Calculated properties

bimolecular gas-phase insertion step SiCl2 + ScCl3 → Sc(SiCl3)Cl2
functional: collision-limit rate theory on r2SCAN-D4//ωB97X-D3(BJ)
remark: the same calculation in ωB97M-V missed its lab check on rates; no saddle was found, and the real rate may be far lower; may be far slower at low pressure
log10 rate constant (upper bound, cm3 molecule-1 s-1, 100 °C, high-P limit): -9.5
log10 rate constant (upper bound, cm3 molecule-1 s-1, 200 °C, high-P limit): -9.5
log10 rate constant (upper bound, cm3 molecule-1 s-1, 300 °C, high-P limit): -9.5
log10 rate constant (upper bound, cm3 molecule-1 s-1, 400 °C, high-P limit): -9.4

gas-phase ligand-exchange reaction Nb(CH3O)5 + Al(CH3)3 → Nb(CH3O)4(CH3) + Al(CH3O)(CH3)2
functional: collision-limit rate theory on PW6B95-D3(BJ)//ωB97X-D3(BJ)
remark: not checked against measurements; no saddle was found, and the real rate may be far lower; the pair may be trapped as a complex
log10 rate constant (upper bound, cm3 molecule-1 s-1, 100 °C, high-P limit): -9.5
log10 rate constant (upper bound, cm3 molecule-1 s-1, 200 °C, high-P limit): -9.5
log10 rate constant (upper bound, cm3 molecule-1 s-1, 300 °C, high-P limit): -9.4
log10 rate constant (upper bound, cm3 molecule-1 s-1, 400 °C, high-P limit): -9.4

gas-phase ligand-exchange reaction YCl3 + BH3 → YHCl2 + BH2Cl
functional: collision-limit rate theory on CCSD(T)//ωB97X-D3(BJ)
remark: not checked against measurements; no saddle was found, and the real rate may be far lower; the pair may be trapped as a complex
log10 rate constant (upper bound, cm3 molecule-1 s-1, 100 °C, high-P limit): -27.1
log10 rate constant (upper bound, cm3 molecule-1 s-1, 200 °C, high-P limit): -22.9
log10 rate constant (upper bound, cm3 molecule-1 s-1, 300 °C, high-P limit): -20.2
log10 rate constant (upper bound, cm3 molecule-1 s-1, 400 °C, high-P limit): -18.3

the gas-phase abstraction TaI5 + SiCl3 → TaI4 + SiCl3I
functional: collision theory for hard spheres 5 Å across
remark: not checked against measurements; no saddle was found, and the real rate may be far lower
log10 rate constant (upper bound, cm3 molecule-1 s-1, 100 °C, high-P limit): -9.7
log10 rate constant (upper bound, cm3 molecule-1 s-1, 200 °C, high-P limit): -9.6
log10 rate constant (upper bound, cm3 molecule-1 s-1, 300 °C, high-P limit): -9.6
log10 rate constant (upper bound, cm3 molecule-1 s-1, 400 °C, high-P limit): -9.6

gas-phase ligand-exchange reaction TaF5 + AlCl3 → TaClF4 + AlCl2F
functional: collision-limit rate theory on PW6B95-D3(BJ)//ωB97X-D3(BJ)
remark: not checked against measurements; no saddle was found, and the real rate may be far lower; the pair may be trapped as a complex
log10 rate constant (upper bound, cm3 molecule-1 s-1, 100 °C, high-P limit): -9.8
log10 rate constant (upper bound, cm3 molecule-1 s-1, 200 °C, high-P limit): -9.7
log10 rate constant (upper bound, cm3 molecule-1 s-1, 300 °C, high-P limit): -9.7
log10 rate constant (upper bound, cm3 molecule-1 s-1, 400 °C, high-P limit): -9.6

bimolecular gas-phase insertion step SiF2 + TaBr5 → Ta(SiBrF2)Br4
functional: collision theory for hard spheres 5 Å across
remark: not checked against measurements; no saddle was found, and the real rate may be far lower; may be far slower at low pressure
log10 rate constant (upper bound, cm3 molecule-1 s-1, 100 °C, high-P limit): -9.5
log10 rate constant (upper bound, cm3 molecule-1 s-1, 200 °C, high-P limit): -9.5
log10 rate constant (upper bound, cm3 molecule-1 s-1, 300 °C, high-P limit): -9.4
log10 rate constant (upper bound, cm3 molecule-1 s-1, 400 °C, high-P limit): -9.4

gas-phase ligand-exchange reaction Ga(C2H5)3 + BH3 → GaH(C2H5)2 + BH2CH2CH3
functional: collision theory for hard spheres 5 Å across
remark: not checked against measurements; no saddle was found, and the real rate may be far lower
log10 rate constant (upper bound, cm3 molecule-1 s-1, 100 °C, high-P limit): -9.2
log10 rate constant (upper bound, cm3 molecule-1 s-1, 200 °C, high-P limit): -9.2
log10 rate constant (upper bound, cm3 molecule-1 s-1, 300 °C, high-P limit): -9.1
log10 rate constant (upper bound, cm3 molecule-1 s-1, 400 °C, high-P limit): -9.1

gas-phase ligand-exchange reaction Hf(CH3O)4 + Al(CH3)3 → Hf(CH3O)3(CH3) + Al(CH3O)(CH3)2
functional: collision-limit rate theory on PW6B95-D3(BJ)//ωB97X-D3(BJ)
remark: not checked against measurements; no saddle was found, and the real rate may be far lower; one step's saddle wasn't found in DFT; the pair may be trapped as a complex
log10 rate constant (upper bound, cm3 molecule-1 s-1, 100 °C, high-P limit): -12.2
log10 rate constant (upper bound, cm3 molecule-1 s-1, 200 °C, high-P limit): -11.3
log10 rate constant (upper bound, cm3 molecule-1 s-1, 300 °C, high-P limit): -10.7
log10 rate constant (upper bound, cm3 molecule-1 s-1, 400 °C, high-P limit): -10.3

gas-phase ligand-exchange reaction TaCl5 + AlH3 → TaHCl4 + AlH2Cl
functional: collision theory for hard spheres 5 Å across
remark: not checked against measurements; no saddle was found, and the real rate may be far lower
log10 rate constant (upper bound, cm3 molecule-1 s-1, 100 °C, high-P limit): -9.4
log10 rate constant (upper bound, cm3 molecule-1 s-1, 200 °C, high-P limit): -9.3
log10 rate constant (upper bound, cm3 molecule-1 s-1, 300 °C, high-P limit): -9.3
log10 rate constant (upper bound, cm3 molecule-1 s-1, 400 °C, high-P limit): -9.2

gas-phase reaction ZnCl2 + N2H4 → Zn(NH2NH)Cl + HCl
functional: collision-limit rate theory on PW6B95-D3(BJ)//ωB97X-D3(BJ)
remark: the same calculation in ωB97M-V missed its lab check on rates; no saddle was found, and the real rate may be far lower
log10 rate constant (upper bound, cm3 molecule-1 s-1, 100 °C, high-P limit): -24.4
log10 rate constant (upper bound, cm3 molecule-1 s-1, 200 °C, high-P limit): -21.0
log10 rate constant (upper bound, cm3 molecule-1 s-1, 300 °C, high-P limit): -18.8
log10 rate constant (upper bound, cm3 molecule-1 s-1, 400 °C, high-P limit): -17.2

the gas-phase ligand exchange CuI + Zn(C2H5)2 → Cu(C2H5) + Zn(C2H5)I
functional: collision-limit rate theory on ωB97M-V//ωB97X-D3(BJ)
remark: not checked against measurements; no saddle was found, and the real rate may be far lower
log10 rate constant (upper bound, cm3 molecule-1 s-1, 100 °C, high-P limit): -10.5
log10 rate constant (upper bound, cm3 molecule-1 s-1, 200 °C, high-P limit): -10.2
log10 rate constant (upper bound, cm3 molecule-1 s-1, 300 °C, high-P limit): -10.0
log10 rate constant (upper bound, cm3 molecule-1 s-1, 400 °C, high-P limit): -9.9

gas-phase reaction of Pt(CH3)2 with SiH2Cl2 giving the oxidative-addition product PtH(SiHCl2)(CH3)2
functional: collision-limit rate theory on PBE0-D3(BJ)//ωB97X-D3(BJ)
remark: the same calculation in ωB97M-V missed its lab check on rates; no saddle was found, and the real rate may be far lower; a species has a lower, rearranged form; may be far slower at low pressure; the bond is only partly broken in the product
log10 rate constant (upper bound, cm3 molecule-1 s-1, 100 °C, high-P limit): -9.6
log10 rate constant (upper bound, cm3 molecule-1 s-1, 200 °C, high-P limit): -9.5
log10 rate constant (upper bound, cm3 molecule-1 s-1, 300 °C, high-P limit): -9.5
log10 rate constant (upper bound, cm3 molecule-1 s-1, 400 °C, high-P limit): -9.4